Calculated properties

| Compound | Space group | Theory | Result |
|---|---|---|---|
| Mn4Co2GaGe | C2 | DFT-r2SCAN | volume 13.2 Å³/atom |
| AlLiRb₂F₆ | P-3m1, trigonal | r²SCAN0 | volume 13.1 Å³/atom |
| CrSbF₈ | C2/c, monoclinic | r²SCAN+U | energy of formation -2.64 eV/atom |
| ThAu₂F₆ | Ibam, orthorhombic | r²SCAN+rVV10 | energy of formation -2.66 eV/atom |
| NaLa3Fe2O9 | P3c1 | r²SCAN+U | density 6.28 g/cm³; energy above competing phases 50 meV/atom |
| RuCoSb₄ | C2/m, monoclinic | DFT-r2SCAN | calculated least direct gap 0.37 eV |
| Ga₅Co₂Ge | Pnnm, orthorhombic | DFT-r2SCAN | centre of the filled Co d states -2.49 eV |
| W₃Te₂S₄ | Cm, monoclinic | r²SCAN+D4 | energy of formation -0.60 eV/atom |